DFT results

Crystal & Space group & System & Theory & Remark & Result \\
\hline
barium calcium iridium germanide BaCaIr$_2$Ge$_6$ & Amm2 & - & GGA-PBEsol & - & V/N 20.0 Å^3/atom \\
Sr-Cd-Ag-Sn compound SrCdAgSn$_2$ & I$\bar{4}$m2 & - & PBEsol+D3(BJ) & - & V/N 24.7 Å^3/atom \\
indium gallium phosphide In$_2$GaP$_3$ & R3 & - & HSE06 hybrid DFT & - & theoretical min. direct gap 1.493 eV; hole effective mass (harmonic mean over directions) 0.240 m_0 \\
Sr-Ca-Pt-Zn compound SrCaPt$_3$Zn & R3m & at 20 GPa & revTPSS & - & V/N 16.6 Å^3/atom \\
Ca$_2$CdTe$_2$S & Immm & - & BEEF-vdW & - & hole effective mass (harmonic mean over directions) 0.509 m_0; Hill shear modulus 22.30 GPa; E$_{Hill}$ 56.43 GPa; Poisson's ratio (Hill) 0.265; speed of sound (longitudinal, polycrystalline) 3.937 km s⁻¹ \\
rubidium yttrium silver sulfide RbY$_2$AgS$_4$ & P$\bar{6}$m2 & - & DFT-LDA & without LO-TO splitting & highest Γ-point phonon frequency 323 1/cm \\
YIr2Ga2 & I4/mmm & - & r2SCAN meta-GGA & - & theoretical E$_{gap}$ 0.00 eV \\
calcium hafnium oxide CaHfO$_3$ & R$\bar{3}$ & - & GGA-PBEsol & - & theoretical E$_{gap}$ 5.02 eV \\